1. Mg2Cd2S3Se (space group Cmmm), -2% isotropic strain within the (010) plane: DFT (PBE) cell length a 7.546 Å, b lattice parameter 11.08 Å, c 3.771 Å, crystal density 4.726 g/cm3, average nearest-neighbor distance ⟨d_NN⟩ 2.657 Å, shortest center-to-vertex distance in the Cd coordination polyhedron 2.667 Å
2. ordered In0.5Ga0.5N (space group P3m1): DFT (PBEsol) cell length a 3.354 Å, c 5.501 Å, crystal density 6.587 g/cm3, average nearest-neighbor distance ⟨d_NN⟩ 1.993 Å